ScCoSb (F-43m); r²SCAN; largest local moment 0.92 μ_B; net magnetization 0.00 T; Fermi-level spin polarization magnitude 0.00 %; energy gain of the FM state over the most stable alternative spin configuration -8.9 meV per magnetic atom
cubic CsRbNaFeF6 (#216); r²SCAN+U; largest local moment 4.10 μ_B; net magnetization 0.00 T; energy gain of the FM state over the most stable alternative spin configuration -1 meV per magnetic atom